Calculated properties

We ran LAK on r2SCAN geometries on an In atom (bonded to 5 O; 2.72 Å from the defect) at interstitial H (charge -1; as H on metal; nearest metals Zn at 1.6 Å, Zn at 1.8 Å, In at 2.7 Å, In at 2.7 Å and Zn at 3.2 Å) in InGaZnO4 with an amorphous structure (remark: such values missed their lab check, which had only other elements; a learned potential made the glass; usually not the lowest form at this charge; includes a lasting rearrangement of the glass) and found that its quadrupole coupling C_Q of ¹¹⁵In is -189 MHz.